With r²SCAN+rVV10, we obtain for tetragonal Hf0.5Zr0.5O2 (P42/nmc) (coherent with the (111) plane of the polar phase at 0% biaxial strain, in its own most stable orientation, one SQS supercell (Hf16Zr16O64)) (remark: not checked against measurements) a calculated band gap of 4.83 eV.
With HSE06 on r²SCAN+rVV10 geometries, we obtain for P42/nmc-phase ZrO2 whose cation sites are 18.8% Lu and whose O sites are 4.69% vacant, the vacancies compensating the dopant (cell and ions relaxed to zero stress, single Zr26Lu6O61 SQS cell) (remark: not checked against measurements; nearer to cubic than to tetragonal) a calculated band gap (counting any defect levels) of 5.41 eV.
Calculations on the 180° polarization domain wall on the (110) plane of orthorhombic HfO2 (space group No. 29, Pca2_1) (with the tetragonal pattern reversed and the polar layers in register) with r²SCAN+rVV10 (remark: not checked against measurements) yield a calculated band gap (of a single domain, on the supercell's k-mesh) of 4.99 eV, a calculated band gap (with the walls, on the supercell's k-mesh) of 4.97 eV, a valence band edge relative to a single domain's of -0.02 eV and a conduction band edge relative to a single domain's of -0.05 eV.
With DD-PBE0 on r²SCAN+rVV10 geometries, we obtain for LaAlO3 crystallized in a perovskite lattice ((001) film, 0% epitaxial strain, C2/c structure) (remark: not checked against measurements; its symmetry isn't settled) a calculated band gap of 5.66 eV.
With r²SCAN+rVV10, we obtain for Ca-Si co-doped h-BN-like AlN (8.33% Ca, 8.33% Si of cation sites), constrained to be planar (epitaxially strained to the (0001) plane of the wurtzite phase at 0% biaxial strain, single Al40Ca4Si4N48 SQS) (remark: the same calculation in HSE06 missed its lab check) a calculated band gap (counting any defect levels) of 3.56 eV.
Calculations on non-polar orthorhombic (Pbcn) HfO2 with Si on 6.25% of the cation sites (clamped to the polar phase's (001) plane at +3% biaxial strain, in its own lowest orientation, one quasi-random Hf30Si2O64 cell) with HSE06 on r²SCAN+rVV10 geometries (remark: not checked against measurements) yield a calculated band gap (counting any defect levels) of 6.38 eV.
Calculations on Hf0.5Zr0.5O2:Gd (Pca2₁, 6.25% cation-site substitution, 1.56% of O sites vacant for charge balance) (coherent with the (111) plane of the polar phase at +3% biaxial strain, in its own most stable orientation, one SQS supercell (Hf15Zr15Gd2O63)) with r2SCAN (remark: not checked against measurements; 4f levels left out) yield a calculated band gap (counting any defect levels) of 3.91 eV.
Calculations on wurtzite AlN with Mg on 25% of the cation sites and Ta on 12.5% of the cation sites ((0001) film at 0% biaxial strain, one quasi-random Al30Mg12Ta6N48 cell, lowest unconstrained path found for polarization reversal in 48 formula units) with HSE06 on r²SCAN+rVV10 geometries yield a calculated band gap (at the transition state) of 2.86 eV.